Calculated properties

WC predicts that V₄Pd₄AgAu₃ (C2) has a density of states within about 0.4 eV of the Fermi level of 0.817 states/eV per atom. PET-OMat-S (machine-learned potential) gives MnNiGe(001) (Pnma) (7.0 Å thin film) a surface energy of 1.67 J/m². HSE06 gives LuWN₃ (R3c) a volume of 12.1 Å³ per atom. HSE06 predicts that RbK₃In₄Sb₄H₄ (R3m) has a density of 4.014 g/cm³, a mean distance to the nearest neighbour of 2.335 Å, a lattice constant a of 9.152 Å, a lattice constant c of 19.73 Å, a mean distance from K to its 3 nearest neighbours of 2.843 Å and a mean distance from Rb to its 3 nearest neighbours of 2.928 Å. LDA gives a neutral Ir antisite on the Cu site (Ir_Cu) in Mg₂IrCu₃ (R3̄m) (supercell of 24 atoms) a density of states within about 0.4 eV of the Fermi level of 0.462 states/eV per atom. r2SCAN gives a (001) slab of BiF₃ (bismuth trifluoride) (Cmcm) (10.9 Å thin film) a surface energy of 0.40 J/m². r²SCAN+D3(BJ) gives a two-dimensional structure of Ca₂CdI₆ (C2/m) (3-layer) an electron affinity of 3.75 eV. HISS predicts that a neutral Al antisite on the Pd site (Al_Pd) (12-fold site) in PtPd₂Al (Fmmm) (supercell of 32 atoms) has a density of states within about 0.4 eV of the Fermi level of 0.287 states/eV per atom. N12 gives the (010) surface of Ga2BiSbO8 (Cmmm) (10.0 Å film) an electron affinity of 6.95 eV. PET-OMat-S (machine-learned potential) gives an Al substitutional on Si (Al_Si) in Ag₂CuSiS₄ (I4̄) (on 1 of 4 sublattice sites) a substitution energy of -0.24 eV. PBEsol gives SrMgGa (Pnma) a density of states within about 0.4 eV of the Fermi level of 0.701 states/eV per atom. HSE06 predicts that a substitutional As dopant (As_Au) in body-centered cubic gold (on 1 of 32 sublattice sites) has a density of states within about 0.4 eV of the Fermi level of 0.259 states/eV per atom. r²SCAN+D3(BJ)-ATM gives K₂HgTe₂(010) (C2/m) (10.6 Å thin film) an electron affinity of 2.70 eV. HISS predicts that a two-dimensional structure of InSe₃ (P1) (2-layer) has a calculated band gap of 1.97 eV. vdW-DF3-opt2 gives a Sn substitutional on Si (Sn_Si) in SrRhCoSi₂ (I4̄m2) (on 1 of 10 sublattice sites) (remark: doubtful: it includes the strain energy of another functional's geometry) a substitution energy of 1.01 eV. PET-OMat-S (machine-learned potential) gives Ni₈Zn₅HgGe₂ (Cmmm) a volume of 12.6 Å³ per atom. HSE06 gives NiAg₈(110) (I4/mmm) (6.0 Å thin film) a density of states within about 0.2 eV of the Fermi level of 0.303 states/eV per atom. r2SCAN predicts that Rh substituting for Mo in γ-MoC (P-6m2) (1 in 18) has a density of states within about 0.4 eV of the Fermi level of 0.233 states/eV per atom. r2SCAN predicts that the (11-20) surface of Sc4Pt3Ga (R-3m) (6.9 Å film) has a work function of 3.71 eV. r2SCAN predicts that a neutral Si-on-Sn antisite (site 2 of 2) in SnSi5 (P3m1) (36-atom cell, Sn-rich) has a defect formation energy of -0.85 eV. r2SCAN predicts that Zr substituting for Ti in TiCoAl (I4mm) (1 in 9) has a substitution energy of 0.37 eV. vdW-DF3-opt2 predicts that Pd₂Au₃CuSn₆(110) (C2/m) (12.3 Å thin film) (remark: doubtful: it includes the strain energy of another functional's geometry) has a surface energy of 0.97 J/m². mBEEF gives a substitutional Sn dopant (Sn_Al) in hcp aluminum (P6₃/mmc) (on 1 of 48 sublattice sites) (remark: doubtful: it includes the strain energy of another functional's geometry) a substitution energy of 0.71 eV. r2SCAN gives HfZr₃VN₅ (I4mm) (remark: not the ground state) a lattice constant a of 3.204 Å and a lattice constant c of 22.56 Å.